Calculated properties

Within DFT (r2SCAN), Pd2AlBi(001) in #129 is found to have an adsorption energy of F by r2SCAN of 0.14 eV.